hybrid DFT (HSE06) run on Al2TeS2 in I41md finished: optical permittivity ε_opt = 5.14, refractive index n = 2.27, birefringence Δn = 0.048, R (below Eg) = 0.151, electronic contribution to the polarizability = 17.4 Å³ per formula unit
hybrid DFT (HSE06) run on InAs3O9 in Cc finished: optical permittivity ε_opt = 2.88, refractive index n = 1.70, birefringence Δn = 0.026, R (below Eg) = 0.067, electronic contribution to the polarizability = 17.6 Å³ per formula unit
hybrid DFT (HSE06) run on TiGe2O6 in C2/c finished: optical permittivity ε_opt = 3.48, refractive index n = 1.86, birefringence Δn = 0.089, R (below Eg) = 0.091, electronic contribution to the polarizability = 12.5 Å³ per formula unit
r2SCAN and HSE06 run on Cu2Mg(PO4)2 in P1 finished: optical permittivity ε_opt = 3.04, lattice contribution to the permittivity ε_latt = 4.34, refractive index n = 1.74, birefringence Δn = 0.109, R (below Eg) = 0.074, electronic contribution to the polarizability = 13.8 Å³ per formula unit
hybrid DFT (HSE06) run on BiTeCl in P63mc finished: optical permittivity ε_opt = 8.16, refractive index n = 2.86, birefringence Δn = 0.829, R (below Eg) = 0.232, electronic contribution to the polarizability = 16.7 Å³ per formula unit
DFT (r2SCAN) run on Mg4P6N12S in I-43m finished: optical permittivity ε_opt = 3.69, lattice contribution to the permittivity ε_latt = 3.71, refractive index n = 1.92, birefringence Δn = 0.000, R (below Eg) = 0.099, electronic contribution to the polarizability = 32.1 Å³ per formula unit
r2SCAN and r2SCAN+rVV10 run on BiScTe3 (bismuth scandium telluride) in R3m finished: optical permittivity ε_opt = 14.9, lattice contribution to the permittivity ε_latt = 19.4, refractive index n = 3.86, birefringence Δn = 0.531, R (below Eg) = 0.346, electronic contribution to the polarizability = 31.7 Å³ per formula unit
hybrid DFT (HSE06) run on CuGeO3 in R-3 finished: optical permittivity ε_opt = 2.67, refractive index n = 1.63, birefringence Δn = 0.032, R (below Eg) = 0.058, electronic contribution to the polarizability = 7.26 Å³ per formula unit; vs experimental value: CuGeO3 (Pmma): electronic permittivity = 3.5 (along x, axis labelled x in source)
hybrid DFT (HSE06) run on Rb2AgVS4 (rubidium silver vanadium sulfide) in Fddd finished: optical permittivity ε_opt = 4.11, refractive index n = 2.03, birefringence Δn = 0.319, R (below Eg) = 0.115, electronic contribution to the polarizability = 26.7 Å³ per formula unit
DFT (r2SCAN) run on BaMo2TeO9 in P21 finished: optical permittivity ε_opt = 4.34, lattice contribution to the permittivity ε_latt = 16.5, refractive index n = 2.08, birefringence Δn = 0.132, R (below Eg) = 0.123, electronic contribution to the polarizability = 23.2 Å³ per formula unit; vs experimental value: size of the birefringence = 1.93 (β, monoclinic, single crystal, at 499654 nm, n_y - n_x (dielectric axes), at 0.6 THz, terahertz time-domain spectroscopy)
DFT (r2SCAN) run on Ca2LaBiO6 (calcium lanthanum bismuth oxide) in R-3 finished: optical permittivity ε_opt = 4.14, lattice contribution to the permittivity ε_latt = 11.7, refractive index n = 2.03, birefringence Δn = 0.005, R (below Eg) = 0.116, electronic contribution to the polarizability = 18.8 Å³ per formula unit
DFT (r2SCAN) run on La2Ti2O7 (lanthanum titanium oxide) in C2/m finished: optical permittivity ε_opt = 3.86, lattice contribution to the permittivity ε_latt = 8.55, refractive index n = 1.96, birefringence Δn = 0.046, R (below Eg) = 0.106, electronic contribution to the polarizability = 21.1 Å³ per formula unit